Calculated properties

ordered Ga0.75Al0.25P (space group P-43m), Ga-site Ca (Ca_Ga), an ordered alloy | r2SCAN | nearest-neighbour Ca–P distance, charge state 0 2.68 angstrom | Ca displacement from the ideal lattice site, charge state 0 0.33 angstrom | nearest-neighbour Ca–P distance, charge state -1 2.67 angstrom | Ca displacement from the ideal lattice site, charge state -1 0.05 angstrom
ordered Ga0.25Al0.75P (space group P-43m), Al-site Ca (Ca_Al), an ordered alloy | HSE06 | nearest-neighbour Ca–P distance, charge state 0 2.67 angstrom | Ca displacement from the ideal lattice site, charge state 0 0.29 angstrom | nearest-neighbour Ca–P distance, charge state -1 2.67 angstrom | Ca displacement from the ideal lattice site, charge state -1 0.03 angstrom